orthorhombic Ba2La2Se5(001) in Cmce, outermost layer a half layer of Ba2Se, subsurface LaSe2, from the bulk band edges by HSE06 => electron affinity 2.3 eV
monoclinic Cu2CdGeSeS3 in Cm, H_i center, in the growth regime where the defect forms most readily by r²SCAN with HSE06 band edges => formation energy with Fermi level at valence band top (charge +1) 0.86 eV, formation energy with Fermi level at valence band top (charge -1) 3.16 eV
Mg2CdSe3 in Cc, Se on Cd's site by HSE06 (remark: further charges may be stable) => transition level above valence band (+2/+1) 0.35 eV, transition level below conduction band (+2/+1) 2.53 eV, transition level above valence band (+1/0) 0.79 eV, transition level below conduction band (+1/0) 2.10 eV, transition level above valence band (0/-2) 2.22 eV, transition level below conduction band (0/-2) 0.67 eV
triclinic KGdMo2O8(01-1), outermost layer O, subsurface 2 O, from the bulk band edges by HSE06 => electron affinity 3.6 eV
Sr2CrNbO6 in Fm-3m, (111) surface, ending in half a plane of Cr over SrO3 by r²SCAN+U => outer atoms move out from slab middle (Cr) -0.34 Å
wadsleyite (Mg2SiO4) in Imma, H_i center by DD-RSH-CAM => transition level above valence band (+1/-1) 6.27 eV, transition level below conduction band (+1/-1) 2.57 eV
tetragonal MgAs2 in I4_122, H_i center, in the growth regime where the defect forms most readily by r²SCAN with HSE06 band edges => formation energy with Fermi level at valence band top (charge +1) 0.67 eV, formation energy with Fermi level at valence band top (charge -1) 2.93 eV
tetragonal KBH4(110) in P4_2/nmc, outermost layer 2 H, subsurface KB, from the bulk band edges by r²SCAN => electron affinity 0.6 eV